Calculated properties

compound	symmetry	system	functional	remark	result	measured
cubic zirconium platinum silicide ZrPtSi	F-43m, no. 216	on the lattice of TiPtSi	optB88-vdW	-	shear modulus (Hill average) 73.54 GPa; Young's modulus (Hill average) 201.2 GPa; elastic constant C11 333.0 GPa; elastic constant C12 214.8 GPa; elastic constant C44 85.17 GPa	-
B4 magnesium sulphide	-	-	LDA	-	shear modulus (Hill average) 19.54 GPa; Young's modulus (Hill average) 52.75 GPa; elastic constant C11 87.24 GPa; elastic constant C12 49.99 GPa; elastic constant C13 41.93 GPa	-
tetragonal tin lead silicide SnPbSi6	P-42m, no. 111	on the lattice of SnGeSi6	MACE-MPA-0 (machine-learned potential)	-	shear modulus (Hill average) 25.15 GPa; Young's modulus (Hill average) 69.75 GPa; elastic constant C11 125.7 GPa; elastic constant C12 87.17 GPa; elastic constant C13 91.42 GPa; elastic constant C33 133.5 GPa	-
trigonal GeSSe	P3m1, no. 156	-	PBE+D3(BJ)	-	shear modulus (Hill average) 22.92 GPa; Young's modulus (Hill average) 57.56 GPa; elastic constant C11 126.9 GPa; elastic constant C12 48.30 GPa; elastic constant C13 14.12 GPa; elastic constant C33 33.76 GPa	-
fcc rhodium metal	-	-	PET-OMat-S (machine-learned potential)	-	shear modulus (Hill average) 141.7 GPa; Young's modulus (Hill average) 356.1 GPa; elastic constant C11 389.1 GPa; elastic constant C12 170.8 GPa; elastic constant C44 168.8 GPa	shear modulus = 153 GPa, Young's modulus = 372 GPa (fcc), C11 = 413 GPa (fcc, 300 K), C12 = 194 GPa (single crystal), C44 = 184 GPa (single crystal)
cubic ordered AlAs0.25P0.75	P-43m, no. 215	-	MACE-MPA-0+D3(BJ) (machine-learned potential)	-	shear modulus (Hill average) 42.25 GPa; Young's modulus (Hill average) 111.2 GPa; elastic constant C11 133.4 GPa; elastic constant C12 83.74 GPa; elastic constant C44 60.36 GPa; Poisson's ratio (Hill average) 0.315	-
monoclinic intermetallic In2CuSn	P21/m, no. 11	-	PET-MAD-S 1.6 (machine-learned potential)	-	shear modulus (Hill average) 11.55 GPa; Young's modulus (Hill average) 32.17 GPa	-
tetragonal Mn2TmB2C	I4/mmm, no. 139	-	SevenNet-l3i5 (machine-learned potential)	doubtful: it relaxed to a cell whose proportions differ from the given one's by over 8%	shear modulus (Hill average) 45.35 GPa; Young's modulus (Hill average) 125.1 GPa; elastic constant C11 209.5 GPa; elastic constant C12 168.7 GPa; elastic constant C13 103.2 GPa; elastic constant C33 416.4 GPa	-